Relaxed structures from a DFT study of an As vacancy near the interface of Al2O3 on cation-terminated In0.5Ga0.5As(001)

They can include metastable forms and reference structures, such as a clean host or a free molecule. Learned potentials proposed many of the starting structures, and made any amorphous part.

A periodic cell (Al58As47Ga28H2In28O98, net moment 1 μB), relaxed in r2SCAN:
261
Lattice="11.849 0 0 0 11.7451 0 0.4268 0.5867 31.418" pbc="T T T"
In 6.53 5.66 0.026
In 0.474 0.134 0.072
Ga 9.098 3.163 0.102
O 7.891 10.628 0.142
Ga 2.673 3.345 0.255
In 11.439 6.64 0.286
In 6.145 0.093 0.471
Ga 2.916 9.198 0.863
Ga 8.989 9.307 0.865
As 4.396 4.779 1.525
As 7.658 1.849 1.67
As 10.263 4.742 1.664
As 1.692 1.699 1.833
As 7.543 7.501 1.751
As 1.556 7.511 1.852
As 10.562 10.816 1.894
As 4.428 10.66 2.012
In 0.064 3.257 3.128
In 5.94 3.315 3.098
Ga 9.041 0.409 3.237
Ga 3.128 6.127 3.202
Ga 8.898 6.113 3.254
In 6.01 8.998 3.293
In 0.101 9.171 3.345
Ga 3.019 0.384 3.408
As 1.711 4.678 4.629
As 7.654 10.577 4.621
As 4.474 1.838 4.725
As 10.328 1.885 4.728
As 7.539 4.677 4.715
As 10.318 7.611 4.679
As 4.358 7.628 4.755
As 1.694 10.61 4.833
In 6.06 0.285 6.13
In 0.129 6.173 6.119
Ga 8.978 9.118 6.131
In 11.912 0.397 6.22
Ga 3.054 3.266 6.161
Ga 8.95 3.279 6.205
In 6.005 6.184 6.215
Ga 3.037 9.116 6.247
As 7.606 1.773 7.643
As 10.373 4.735 7.628
As 7.641 7.67 7.643
As 4.434 10.608 7.629
As 10.311 10.598 7.61
As 1.673 1.884 7.685
As 4.394 4.701 7.659
As 1.669 7.628 7.666
Ga 3.048 0.346 9.059
Ga 8.976 0.318 9.102
In 6.01 3.239 9.119
Ga 3.032 6.141 9.128
Ga 9.057 6.212 9.104
In 6.012 9.131 9.097
In 11.869 9.107 9.086
In 11.95 3.371 9.231
As 7.673 4.718 10.52
As 4.44 7.589 10.525
As 1.662 10.601 10.463
As 4.389 1.782 10.579
As 10.359 1.772 10.579
As 7.597 10.595 10.559
As 10.412 7.608 10.66
As 1.621 4.923 10.774
Ga 2.868 8.955 11.87
In 11.936 0.246 12.018
In 6.002 0.301 12.048
Ga 2.967 3.245 11.991
Ga 9.047 3.305 12.03
In 6.125 6.212 11.99
Ga 8.954 9.091 11.976
In 0.389 6.73 12.505
As 4.308 10.417 13.278
As 4.564 4.59 13.364
As 1.654 1.769 13.484
As 7.689 1.791 13.46
As 10.45 4.801 13.47
As 7.663 7.615 13.549
As 10.333 10.475 13.458
Ga 3.003 11.863 14.735
In 11.694 8.644 14.812
In 5.967 9.144 14.826
Ga 9.018 11.994 14.892
In 6.005 3.075 15.015
In 11.751 3.104 14.961
Ga 3.527 5.773 15.137
Ga 9.055 6.099 15.053
As 1.481 10.453 16.062
As 1.972 4.317 16.238
As 4.555 1.257 16.281
As 7.469 10.72 16.282
As 4.505 7.576 16.42
As 10.395 1.497 16.545
As 7.673 4.481 16.482
As 10.392 7.346 16.724
Ga 8.795 9.064 17.443
Ga 2.814 9.045 17.485
Ga 3.182 2.606 17.651
In 6.509 6.401 17.75
Ga 8.897 2.793 17.998
In 0.51 12.039 18.018
In 1.602 5.766 18.224
O 1.508 7.82 18.198
In 6.152 12.058 18.285
O 7.396 8.138 18.373
O 1.648 2.019 18.608
O 7.864 1.478 18.932
O 4.343 3.324 18.932
H 9.64 3.678 19.03
O 2.955 10.071 18.965
O 8.734 10.158 19.096
O 3.353 5.992 19.517
O 4.39 0.727 19.594
Al 0.951 8.406 19.729
Al 7.245 9.284 19.727
O 5.786 10.274 19.674
O 0.805 4.615 19.787
Al 4.628 4.811 19.778
O 6.057 5.859 19.764
O 11.295 9.254 19.826
O 11.667 11.697 19.954
Al 1.194 2.903 20.079
Al 10.138 10.661 20.111
Al 4.067 10.792 20.09
Al 4.43 2.241 20.593
Al 8.038 1.488 20.747
O 11.931 7.092 20.671
O 11.499 2.497 20.816
O 6.315 2.238 20.906
O 2.322 8.349 20.877
Al 3.15 6.846 21.035
O 9.604 0.526 21.098
O 2.643 2.919 21.09
O 7.218 8.219 21.188
Al 0.501 5.53 21.257
Al 6.244 6.716 21.34
O 4.775 4.045 21.371
O 8.601 3.115 21.505
Al 10.914 8.426 21.453
O 9.528 9.667 21.502
Al 11.454 0.822 21.597
O 3.232 10.647 21.767
Al 10.33 3.292 21.936
Al 6.782 3.695 21.926
O 7.375 11.94 21.918
O 2.181 5.666 21.981
O 4.606 6.938 21.969
O 4.346 1.218 22.185
O 10.961 4.947 22.185
O 1.272 0.934 22.374
Al 3.108 4.076 22.438
O 6.967 5.453 22.353
Al 2.182 9.293 22.402
O 9.845 7.435 22.492
Al 8.433 8.609 22.539
O 0.353 9.137 22.498
Al 6.023 1.093 22.627
Al 9.011 11.478 22.793
Al 2.903 12.119 22.807
O 10.889 11.48 23.036
O 11.042 2.373 23.267
O 6.558 2.708 23.371
Al 10.282 6.046 23.473
O 1.623 3.767 23.59
O 2.886 8.107 23.575
O 4.185 4.757 23.701
O 8.532 9.998 23.725
Al 1.055 2.074 23.78
Al 3.81 6.563 23.822
Al 11.855 10.287 23.833
O 8.869 1.176 23.937
O 7.586 7.713 23.861
O 1.841 10.361 24.045
Al 7.274 6.009 24.053
O 8.962 5.199 24.237
O 2.817 1.31 24.346
O 6.201 0.469 24.384
O 11.76 6.376 24.414
Al 7.372 1.778 24.607
Al 1.19 5.12 24.721
O 5.293 6.824 24.729
Al 10.334 1.694 24.895
Al 2.423 8.984 25.055
Al 8.175 8.958 25.135
O 12.113 1.445 25.224
Al 5.062 4.641 25.245
O 2.635 5.965 25.233
O 11.042 9.583 25.225
O 6.816 4.797 25.253
O 6.361 9.56 25.415
O 9.484 7.59 25.561
Al 8.557 4.156 25.714
Al 11.413 7.793 25.696
O 10.259 3.377 25.784
Al 3.704 1.469 25.88
Al 5.411 8.167 25.897
Al 6.092 11.242 25.866
O 4.645 3.028 25.97
O 7.855 2.534 26.068
O 1.261 8.33 26.179
O 3.738 8.761 26.186
O 9.762 0.515 26.275
O 1.052 4.317 26.301
O 4.584 11.816 26.542
O 8.604 9.719 26.718
Al 10.298 10.525 26.702
Al 0.753 1.061 26.841
O 4.542 5.369 26.894
Al 2.632 5.119 27.018
O 11.158 6.586 27.046
O 2.407 1.503 27.122
Al 11.436 3.683 27.095
Al 9.391 6.671 27.064
O 6.593 7.48 27.078
O 12.109 11.187 27.063
O 6.96 12.071 27.215
O 8.738 5.06 27.256
Al 8.476 1.293 27.377
Al 2.612 8.117 27.576
Al 4.868 3.674 27.741
O 11.562 2.083 27.867
O 1.93 6.475 27.967
Al 5.612 6.344 28.123
Al 7.639 8.851 28.053
O 3.115 3.825 28.206
O 10.832 9.465 28.212
O 4.18 7.58 28.385
O 6.062 9.72 28.444
Al 5.429 12.12 28.368
O 4.925 2.106 28.479
O 8.805 2.684 28.539
O 6.278 4.628 28.469
Al 12.123 6.229 28.452
O 8.876 7.48 28.478
Al 12.222 10.429 28.622
Al 8.023 4.237 28.725
O 11.77 4.515 28.685
O 1.971 9.538 28.675
Al 3.091 1.965 28.76
O 9.251 12.067 28.827
O 3.72 11.912 29.146
Al 10.58 1.423 29.236
Al 5.194 8.576 29.43
Al 10.003 8.495 29.471
O 8.444 9.519 29.534
O 6.187 7.126 29.742
O 11.448 7.206 29.686
O 11.765 11.787 29.721
Al 3.028 10.484 29.761
Al 8.089 11.18 29.803
O 6.528 12.04 29.843
O 1.728 2.15 29.916
Al 0.65 3.559 30.029
O 8.331 4.774 30.435
O 10.9 2.7 30.568
O 4.177 9.387 30.584
H 4.133 3.289 30.692
O 1.501 4.679 31.068
O 10.471 8.843 31.187
O 2.137 10.793 31.242

A periodic cell (Al58As47Ga28H2In28O98, charge +3), relaxed in HSE06:
261
Lattice="11.849 0 0 0 11.7451 0 0.4268 0.5867 31.418" pbc="T T T"
In 0.495 0.099 0.036
In 6.529 5.627 -0.003
Ga 9.102 3.132 0.072
O 7.879 10.583 0.121
Ga 2.661 3.307 0.204
In 11.437 6.608 0.259
In 6.154 0.056 0.441
Ga 2.938 9.168 0.826
Ga 8.986 9.273 0.821
As 4.403 4.743 1.495
As 7.656 1.816 1.642
As 10.27 4.716 1.644
As 7.543 7.465 1.724
As 1.693 1.671 1.805
As 1.556 7.484 1.811
As 10.566 10.789 1.857
As 4.444 10.637 1.991
In 5.947 3.283 3.036
In 0.069 3.232 3.07
Ga 3.128 6.105 3.135
Ga 9.042 0.387 3.181
Ga 8.901 6.085 3.207
In 6.027 8.976 3.238
In 0.107 9.14 3.274
Ga 3.033 0.371 3.358
As 1.705 4.664 4.583
As 10.315 7.604 4.635
As 7.652 10.565 4.587
As 4.487 1.83 4.689
As 10.329 1.87 4.681
As 7.535 4.646 4.668
As 4.356 7.621 4.694
As 1.696 10.584 4.763
In 0.107 6.146 6.032
In 6.071 0.285 6.069
In 11.901 0.349 6.105
Ga 3.063 3.271 6.086
Ga 8.942 3.256 6.14
In 5.987 6.163 6.101
Ga 8.988 9.116 6.067
Ga 3.063 9.13 6.159
As 7.597 7.661 7.548
As 1.677 1.83 7.566
As 7.603 1.765 7.615
As 4.408 4.71 7.608
As 10.351 4.732 7.579
As 1.661 7.637 7.559
As 4.447 10.614 7.592
As 10.318 10.599 7.578
Ga 3.076 0.392 8.971
In 11.926 3.258 9.048
Ga 3.033 6.206 8.978
Ga 8.958 6.196 8.985
In 6.049 9.142 9.016
In 11.924 9.114 8.974
Ga 8.977 0.314 9.053
In 6.014 3.251 9.053
As 1.62 10.685 10.412
As 4.408 1.803 10.541
As 7.623 4.746 10.511
As 1.713 4.771 10.544
As 4.455 7.589 10.489
As 10.301 7.703 10.495
As 7.603 10.598 10.54
As 10.346 1.784 10.55
Ga 3.337 9.44 11.515
In 11.622 5.913 11.77
In 11.947 0.346 12.031
In 6.048 0.367 11.987
Ga 3.018 3.247 11.983
Ga 8.964 3.271 11.979
In 6.095 6.213 12.031
Ga 8.916 9.106 11.994
As 4.476 4.678 13.427
As 4.382 10.557 13.36
As 10.292 10.58 13.42
As 1.634 1.882 13.48
As 7.614 1.858 13.477
As 7.642 7.652 13.542
As 10.299 4.695 13.608
Ga 3.039 0.337 14.732
Ga 8.958 0.349 14.891
In 6.022 9.199 14.865
In 5.984 3.194 15.042
In 11.867 3.204 15.095
Ga 8.989 6.218 15.097
Ga 3.471 5.791 15.289
In 11.39 9.304 15.371
As 1.583 10.724 16.184
As 4.532 1.42 16.335
As 7.444 10.814 16.319
As 4.55 7.649 16.415
As 10.355 1.597 16.525
As 1.812 4.584 16.5
As 7.663 4.577 16.518
As 10.367 7.422 16.787
Ga 2.877 9.108 17.431
Ga 8.727 9.138 17.517
Ga 3.106 2.767 17.706
In 6.474 6.442 17.844
In 0.397 0.485 18.074
Ga 8.867 2.831 18.065
O 1.538 8.021 18.15
In 6.111 0.383 18.361
O 7.343 8.203 18.391
O 1.62 2.085 18.645
In 1.277 6.032 18.575
O 7.861 1.491 18.948
O 4.32 3.366 18.964
H 9.622 3.757 19.047
O 2.796 10.067 19.076
O 8.736 10.185 19.125
O 4.347 0.733 19.59
O 3.252 6.017 19.58
Al 1.347 8.977 19.625
O 5.734 10.286 19.669
Al 4.539 4.847 19.848
O 5.977 5.891 19.786
Al 7.225 9.314 19.792
O 11.497 9.311 19.815
O 0.768 4.547 19.905
O 11.657 11.741 19.967
Al 1.18 2.872 20.179
Al 10.195 10.622 20.154
Al 4.036 10.818 20.158
O 11.998 6.971 20.54
Al 4.423 2.25 20.637
Al 8.033 1.466 20.788
O 11.456 2.465 20.839
O 6.305 2.229 20.896
O 2.363 8.371 20.939
O 9.584 0.461 21.134
O 2.649 2.888 21.144
Al 3.093 6.835 21.125
O 7.21 8.203 21.193
Al 11.059 8.313 21.341
O 4.756 4.028 21.402
Al 0.479 5.493 21.361
Al 6.223 6.712 21.39
O 9.616 9.49 21.389
O 8.595 3.081 21.521
Al 11.421 0.832 21.691
O 3.216 10.642 21.794
Al 6.77 3.667 21.949
O 7.356 11.918 21.93
Al 10.314 3.269 21.982
O 4.584 6.893 22.003
O 2.16 5.643 22.07
O 4.355 1.169 22.185
O 10.958 4.892 22.279
O 1.27 0.916 22.396
O 6.957 5.422 22.354
Al 3.098 4.054 22.497
O 9.945 7.363 22.45
Al 8.539 8.525 22.492
O 0.387 9.067 22.498
Al 2.198 9.27 22.481
Al 6.016 1.051 22.672
Al 8.997 11.48 22.836
Al 2.898 12.109 22.833
O 10.88 11.407 23.034
O 11.034 2.273 23.256
O 6.552 2.663 23.379
Al 10.278 6.039 23.541
O 1.618 3.729 23.624
O 2.915 8.077 23.614
O 4.193 4.721 23.739
O 8.582 9.937 23.653
Al 1.068 2.039 23.818
O 7.646 7.665 23.814
Al 11.842 10.205 23.821
Al 3.831 6.529 23.873
O 8.861 1.151 23.966
Al 7.26 5.981 24.067
O 1.834 10.316 24.061
O 8.949 5.163 24.25
O 2.826 1.279 24.366
O 11.785 6.35 24.44
O 6.208 12.179 24.407
Al 7.362 1.754 24.639
Al 1.206 5.099 24.747
O 5.344 6.808 24.721
Al 10.332 1.663 24.932
Al 8.208 8.919 25.089
Al 2.438 8.956 25.087
O 12.112 1.435 25.249
O 11.058 9.535 25.234
Al 5.075 4.572 25.268
O 6.819 4.748 25.252
O 2.654 5.937 25.259
O 6.395 9.526 25.392
O 9.514 7.533 25.526
Al 8.563 4.128 25.721
Al 11.441 7.759 25.709
O 10.269 3.351 25.782
Al 3.715 1.428 25.906
Al 5.436 8.146 25.9
Al 6.111 11.194 25.888
O 4.661 2.975 25.991
O 7.87 2.507 26.087
O 1.282 8.298 26.203
O 3.763 8.734 26.196
O 1.065 4.295 26.319
O 9.771 12.228 26.288
O 4.603 11.78 26.557
O 8.63 9.672 26.681
Al 10.316 10.489 26.7
Al 0.758 1.036 26.859
O 4.558 5.326 26.896
Al 2.647 5.089 27.036
Al 9.405 6.639 27.047
O 2.414 1.468 27.134
Al 11.444 3.658 27.095
O 11.168 6.56 27.05
O 6.609 7.446 27.074
O 12.116 11.162 27.059
O 6.974 12.043 27.221
O 8.75 5.031 27.257
Al 8.487 1.264 27.389
Al 2.628 8.081 27.586
Al 4.879 3.644 27.758
O 11.574 2.065 27.88
O 1.946 6.442 27.984
Al 7.662 8.816 28.026
Al 5.629 6.312 28.115
O 3.128 3.795 28.217
O 10.846 9.443 28.209
Al 12.135 6.198 28.446
O 4.198 7.544 28.38
O 6.091 9.686 28.424
Al 5.433 12.102 28.363
O 4.933 2.081 28.498
O 6.29 4.599 28.474
O 8.893 7.452 28.457
O 8.826 2.657 28.552
Al 12.234 10.405 28.614
Al 8.034 4.208 28.719
O 11.767 4.49 28.685
O 1.982 9.513 28.672
Al 3.102 1.938 28.764
O 9.25 12.043 28.834
O 3.731 11.891 29.145
Al 10.573 1.403 29.23
Al 5.216 8.548 29.407
Al 10.015 8.463 29.45
O 8.46 9.484 29.514
O 6.197 7.096 29.737
O 11.461 7.178 29.677
Al 3.045 10.457 29.74
O 11.772 11.766 29.712
Al 8.08 11.138 29.776
O 6.527 12.006 29.836
O 1.743 2.128 29.928
Al 0.647 3.526 30.012
O 8.325 4.745 30.438
O 10.899 2.675 30.568
O 4.197 9.363 30.562
H 4.164 3.265 30.68
O 1.488 4.641 31.065
O 10.469 8.793 31.177
O 2.16 10.769 31.227

A periodic cell (Al58As47Ga28H2In28O98, charge +2, net moment 1 μB), relaxed in HSE06:
261
Lattice="11.849 0 0 0 11.7451 0 0.4268 0.5867 31.418" pbc="T T T"
In 6.523 5.639 0.009
In 0.5 0.104 0.052
Ga 9.097 3.138 0.076
O 7.877 10.588 0.125
Ga 2.664 3.317 0.222
In 11.429 6.62 0.269
In 6.153 0.062 0.451
Ga 2.937 9.174 0.836
Ga 8.983 9.279 0.834
As 4.401 4.754 1.511
As 7.654 1.825 1.653
As 10.266 4.723 1.652
As 7.538 7.476 1.739
As 1.69 1.681 1.82
As 1.551 7.497 1.827
As 10.563 10.796 1.867
As 4.441 10.645 2.001
In 0.067 3.244 3.093
In 5.946 3.295 3.06
Ga 9.043 0.397 3.2
Ga 3.124 6.116 3.16
Ga 8.9 6.096 3.226
In 6.022 8.986 3.262
In 0.104 9.155 3.302
Ga 3.03 0.378 3.378
As 1.701 4.675 4.605
As 7.65 10.575 4.603
As 4.481 1.841 4.707
As 10.328 1.879 4.7
As 7.531 4.663 4.689
As 4.355 7.63 4.719
As 10.315 7.613 4.655
As 1.691 10.602 4.792
In 6.068 0.296 6.091
Ga 3.058 3.279 6.119
In 0.111 6.164 6.069
In 5.992 6.181 6.146
Ga 8.984 9.125 6.095
In 11.908 0.38 6.152
Ga 8.944 3.272 6.164
Ga 3.05 9.132 6.191
As 7.601 1.78 7.628
As 1.664 1.874 7.62
As 4.397 4.725 7.634
As 10.353 4.743 7.602
As 1.66 7.645 7.603
As 7.615 7.669 7.591
As 4.44 10.624 7.603
As 10.32 10.61 7.593
Ga 3.069 0.402 8.994
Ga 3.004 6.182 9.045
Ga 8.996 6.206 9.047
In 11.89 9.106 9.02
In 6.038 9.151 9.035
Ga 8.977 0.327 9.069
In 6.01 3.264 9.073
In 11.927 3.331 9.134
As 1.614 10.686 10.42
As 7.624 4.752 10.526
As 4.454 7.592 10.503
As 7.59 10.616 10.541
As 4.396 1.821 10.553
As 10.35 1.792 10.561
As 10.345 7.669 10.57
As 1.641 4.864 10.651
Ga 3.31 9.421 11.543
In 11.944 0.345 12.045
In 6.05 0.392 11.995
Ga 2.992 3.285 11.972
Ga 8.998 3.303 11.989
In 6.102 6.225 12.05
Ga 8.931 9.118 11.966
In 11.918 6.342 12.209
As 4.479 4.672 13.424
As 4.393 10.564 13.351
As 10.3 10.56 13.419
As 1.641 1.882 13.485
As 7.645 1.859 13.48
As 7.673 7.649 13.546
As 10.341 4.733 13.569
Ga 3.017 0.299 14.737
In 6.024 9.182 14.843
Ga 8.978 0.321 14.894
In 5.974 3.171 15.027
In 11.839 3.212 15.071
Ga 9.01 6.157 15.098
In 11.534 9.024 15.107
Ga 3.421 5.816 15.238
As 1.535 10.651 16.119
As 4.525 1.397 16.323
As 7.454 10.784 16.308
As 4.539 7.641 16.392
As 10.355 1.594 16.517
As 7.641 4.548 16.514
As 1.814 4.559 16.48
As 10.387 7.387 16.758
Ga 2.869 9.108 17.398
Ga 8.76 9.107 17.481
Ga 3.103 2.753 17.686
In 6.46 6.43 17.814
In 0.395 0.452 18.026
Ga 8.856 2.823 18.047
O 1.552 8.005 18.146
In 6.115 0.358 18.326
O 7.366 8.171 18.367
In 1.264 6.015 18.535
O 1.622 2.053 18.63
O 7.854 1.477 18.941
O 4.314 3.347 18.959
H 9.609 3.735 19.047
O 2.795 10.063 19.058
O 8.751 10.154 19.105
O 4.366 0.714 19.592
O 3.246 6 19.567
Al 1.358 8.968 19.608
O 5.737 10.254 19.652
Al 4.535 4.834 19.829
O 5.97 5.883 19.771
Al 7.234 9.287 19.757
O 11.511 9.299 19.817
O 0.77 4.533 19.886
O 11.654 11.729 19.938
Al 10.199 10.601 20.131
Al 4.043 10.799 20.14
Al 1.182 2.855 20.154
O 11.997 6.958 20.54
Al 4.424 2.239 20.62
Al 8.035 1.456 20.772
O 11.465 2.45 20.838
O 6.307 2.225 20.898
O 2.367 8.366 20.932
O 9.587 0.45 21.12
O 2.646 2.876 21.134
Al 3.091 6.824 21.104
O 7.217 8.19 21.177
Al 0.485 5.476 21.34
Al 11.067 8.303 21.335
O 4.753 4.023 21.391
Al 6.22 6.703 21.369
O 9.624 9.482 21.384
O 8.6 3.07 21.516
Al 11.43 0.804 21.653
O 3.221 10.637 21.786
Al 6.776 3.662 21.938
O 7.362 11.918 21.928
Al 10.32 3.254 21.974
O 4.581 6.888 21.992
O 2.162 5.634 22.061
O 4.356 1.174 22.184
O 10.964 4.88 22.266
O 6.959 5.419 22.342
O 1.268 0.904 22.388
O 9.945 7.356 22.447
Al 3.102 4.045 22.483
Al 8.54 8.52 22.479
O 0.391 9.055 22.5
Al 2.202 9.265 22.472
Al 6.02 1.057 22.66
Al 9.004 11.476 22.821
Al 2.902 12.108 22.822
O 10.887 11.402 23.019
O 11.036 2.284 23.267
O 6.56 2.666 23.375
Al 10.287 6.023 23.522
O 1.623 3.721 23.619
O 2.917 8.075 23.609
O 8.585 9.933 23.643
O 4.194 4.719 23.729
Al 1.058 2.033 23.805
O 7.645 7.664 23.809
Al 11.845 10.202 23.812
Al 3.83 6.525 23.853
O 8.871 1.14 23.963
Al 7.27 5.977 24.053
O 1.835 10.311 24.057
O 8.955 5.161 24.244
O 2.825 1.273 24.36
O 11.782 6.341 24.439
O 6.212 12.181 24.401
Al 7.372 1.751 24.627
Al 1.207 5.091 24.738
O 5.335 6.805 24.717
Al 10.334 1.668 24.931
Al 2.437 8.95 25.081
Al 8.208 8.92 25.081
O 12.113 1.432 25.247
O 6.82 4.756 25.247
O 11.058 9.538 25.23
Al 5.074 4.587 25.262
O 2.654 5.932 25.25
O 6.393 9.529 25.388
O 9.509 7.54 25.53
Al 8.562 4.132 25.721
Al 11.436 7.756 25.704
O 10.268 3.354 25.79
Al 3.715 1.434 25.897
Al 5.434 8.146 25.891
Al 6.114 11.2 25.884
O 4.657 2.987 25.987
O 7.872 2.507 26.074
O 1.279 8.297 26.199
O 3.761 8.732 26.194
O 1.064 4.295 26.317
O 9.773 12.234 26.294
O 4.607 11.789 26.553
O 8.627 9.68 26.675
Al 10.316 10.492 26.695
Al 0.76 1.038 26.854
O 4.554 5.335 26.895
Al 2.643 5.093 27.029
Al 9.401 6.646 27.049
O 2.416 1.472 27.13
Al 11.446 3.66 27.099
O 11.164 6.564 27.053
O 6.601 7.454 27.075
O 12.118 11.164 27.06
O 6.977 12.046 27.223
O 8.74 5.041 27.256
Al 8.487 1.276 27.391
Al 2.627 8.084 27.585
Al 4.874 3.651 27.753
O 11.576 2.065 27.88
O 1.943 6.446 27.98
Al 7.657 8.828 28.022
Al 5.621 6.321 28.118
O 3.124 3.799 28.213
O 10.843 9.449 28.209
Al 12.133 6.204 28.45
O 4.192 7.55 28.387
O 6.084 9.694 28.424
Al 5.435 12.108 28.363
O 4.932 2.087 28.494
O 8.799 2.67 28.545
O 6.28 4.61 28.476
O 8.888 7.462 28.457
Al 12.236 10.405 28.614
Al 8.022 4.221 28.721
O 11.771 4.493 28.687
O 1.983 9.516 28.673
Al 3.101 1.943 28.761
O 9.254 12.06 28.844
O 3.731 11.895 29.142
Al 10.596 1.393 29.239
Al 5.214 8.555 29.41
Al 10.01 8.472 29.451
O 8.457 9.5 29.506
O 6.195 7.104 29.741
O 11.461 7.186 29.681
Al 3.045 10.462 29.744
O 11.783 11.762 29.719
Al 8.082 11.152 29.781
O 6.526 12.015 29.84
O 1.742 2.129 29.926
Al 0.65 3.531 30.018
O 8.322 4.756 30.44
O 10.9 2.678 30.566
O 4.197 9.369 30.568
H 4.158 3.272 30.688
O 1.492 4.645 31.069
O 10.459 8.801 31.178
O 2.163 10.776 31.231
